Calculated properties

Task: estimate the DFT (r2SCAN) result for B₂Ru₅SiV₂ (P4/mbm).
Answer: 3d orbital population per V atom (occupied states) 3.7, occupied V 3d band centre relative to E_F -2.10 eV, 4d orbital population per Ru atom (occupied states) 7.3, occupied Ru 4d band centre relative to E_F -3.20 eV, 3p orbital population per Si atom (occupied states) 2.7 and occupied Si 3p band centre relative to E_F -4.55 eV

Task: estimate the r2SCAN+rVV10 result for C₇H₇NO₂ (P2₁).
Answer: 2p orbital population per C atom (occupied states) 2.7, band center ε_2p − E_VBM of occupied C states -4.39 eV, 1s orbital population per H atom (occupied states) 0.7, band center ε_1s − E_VBM of occupied H states -5.02 eV, 2p orbital population per O atom (occupied states) 4.7 and band center ε_2p − E_VBM of occupied O states -3.08 eV

Task: estimate the r2SCAN+U result for Cl₃Cu₂ (Cc).
Answer: 3d orbital population per Cu atom (occupied states) 9.6, band center ε_3d − E_VBM of occupied Cu states -2.63 eV, 3p orbital population per Cl atom (occupied states) 5.5 and band center ε_3p − E_VBM of occupied Cl states -3.10 eV

Task: estimate the r2SCAN+rVV10 result for Cl₆NaRb₃Tl₂ (C2/m).
Answer: 4p orbital population per Rb atom (occupied states) 6.0, band center ε_4p − E_VBM of occupied Rb states -9.26 eV, 6s orbital population per Tl atom (occupied states) 1.9, band center ε_6s − E_VBM of occupied Tl states -2.94 eV, 6p orbital population per Tl atom (occupied states) 0.8 and 3p orbital population per Cl atom (occupied states) 5.7

Task: estimate the DFT (r2SCAN) result for F₈Rb₂Ti (C2/m).
Answer: 4p orbital population per Rb atom (occupied states) 6.0, band center ε_4p − E_VBM of occupied Rb states -6.64 eV, 3d orbital population per Ti atom (occupied states) 1.8, band center ε_3d − E_VBM of occupied Ti states -2.31 eV, 2p orbital population per F atom (occupied states) 5.4 and band center ε_2p − E_VBM of occupied F states -1.51 eV

Task: estimate the r2SCAN+rVV10 result for NaTl2InCl4 (P2/m).
Answer: 3p orbital population per Cl atom (occupied states) 5.5 and band center ε_3p − E_VBM of occupied Cl states -3.43 eV

Task: estimate the DFT (r2SCAN) result for F₄GdRb (P4/mmm).
Answer: 2p orbital population per F atom (occupied states) 5.6 and band center ε_2p − E_VBM of occupied F states -1.60 eV

Task: estimate the DFT (r2SCAN) result for AuMg₂Pd₆ (P4₂/mnm).
Answer: 4d orbital population per Pd atom (occupied states) 9.5, occupied Pd 4d band centre relative to E_F -2.40 eV, 5d orbital population per Au atom (occupied states) 9.7 and occupied Au 5d band centre relative to E_F -4.51 eV

Task: estimate the r2SCAN+rVV10 result for C₁₀H₁₈I₂O₄Sn (C2/c).
Answer: 5s orbital population per Sn atom (occupied states) 1.2, band center ε_5s − E_VBM of occupied Sn states -6.62 eV, 5p orbital population per Sn atom (occupied states) 1.7, band center ε_5p − E_VBM of occupied Sn states -3.87 eV, 1s orbital population per H atom (occupied states) 0.7 and band center ε_1s − E_VBM of occupied H states -5.37 eV

Q: What does DFT (r2SCAN) give for EuHgSn (P6₃mc)?
A: The 5d orbital population per Eu atom (occupied states) is 1.8, the occupied Eu 5d band centre relative to E_F is -3.28 eV, the 4f orbital population per Eu atom (occupied states) is 6.9, the occupied Eu 4f band centre relative to E_F is -0.46 eV, the 5d orbital population per Hg atom (occupied states) is 9.9 and the occupied Hg 5d band centre relative to E_F is -8.02 eV.

Task: estimate the r2SCAN+rVV10 result for C₁₁H₁₀N₂O₂ (Cc).
Answer: 2p orbital population per C atom (occupied states) 2.7, band center ε_2p − E_VBM of occupied C states -5.02 eV, 1s orbital population per H atom (occupied states) 0.7, band center ε_1s − E_VBM of occupied H states -5.63 eV, 2p orbital population per O atom (occupied states) 4.2 and band center ε_2p − E_VBM of occupied O states -4.73 eV

Task: estimate the r2SCAN+U result for F₂Fe₃O₄ (C2/m).
Answer: 3d orbital population per Fe atom (occupied states) 5.6, band center ε_3d − E_VBM of occupied Fe states -6.04 eV, 2p orbital population per O atom (occupied states) 5.1, band center ε_2p − E_VBM of occupied O states -2.88 eV, 2p orbital population per F atom (occupied states) 5.7 and band center ε_2p − E_VBM of occupied F states -5.14 eV

Task: estimate the r2SCAN+U result for Ca2MnAl2Si3O12(OH) (P21/m).
Answer: 3d orbital population per Mn atom (occupied states) 4.9, band center ε_3d − E_VBM of occupied Mn states -3.28 eV, 3p orbital population per Al atom (occupied states) 0.7, band center ε_3p − E_VBM of occupied Al states -4.90 eV, 1s orbital population per H atom (occupied states) 0.3 and band center ε_1s − E_VBM of occupied H states -6.74 eV

Q: What does DFT (r2SCAN) give for F₆HgK₂Zn (Fm-3m)?
A: The 3p orbital population per K atom (occupied states) is 6.0, the band center ε_3p − E_VBM of occupied K states is -11.70 eV, the 5d orbital population per Hg atom (occupied states) is 9.9, the band center ε_5d − E_VBM of occupied Hg states is -4.40 eV, the 3d orbital population per Zn atom (occupied states) is 9.9 and the band center ε_3d − E_VBM of occupied Zn states is -3.48 eV.

Task: estimate the r2SCAN+rVV10 result for Ge₂SbTe₄ (C2/m).
Answer: 4s orbital population per Ge atom (occupied states) 1.8, occupied Ge 4s band centre relative to E_F -7.60 eV, 4p orbital population per Ge atom (occupied states) 2.2, 5s orbital population per Sb atom (occupied states) 1.9, occupied Sb 5s band centre relative to E_F -9.15 eV and 5p orbital population per Sb atom (occupied states) 2.8

Task: estimate the r2SCAN+rVV10 result for Ta₂Te₆V (C2/m).
Answer: 5p orbital population per Te atom (occupied states) 4.3 and occupied Te 5p band centre relative to E_F -2.94 eV